With r²SCAN on r²SCAN+rVV10 geometries, we obtain for an O atom (bonded to H and C) of intact adsorbed HCOOH on clean α-Al2O3(0001) surface (coverage 0.73 per nm²) (remark: at best metastable, as a reacted form is lower) a Q_Bader of O (ground state) of -1.20 e.